DFT results

Y3Si4 (010) (Cmcm), top layer Y, then 2 Si by r2SCAN meta-GGA -> work function 2.61 eV
HgCd2O3 (R-3m), Cd vacancy defect by r2SCAN with HSE06 band edges (remark: further charges may be stable) -> unpaired electrons (charge +2) 2, unpaired electrons (charge -1) 1, unpaired electrons (charge -2) 0.00